Calculated properties

ZnHfTa2O8 (C2/c) was studied in r²SCAN, where its r2SCAN electronic dielectric constant equals 4.65.
Mg3Al2O3N2 (R3m) was studied in HSE06+D3, where its formation energy per atom equals -2.35 eV per atom.
CdZnBe3S5 (P1) was studied in HSE, where its theoretical band gap E_g equals 4.18 eV.
Within r²SCAN, LiHg2AlO4 (Pc) is found to have a formation energy per atom of -1.60 eV per atom.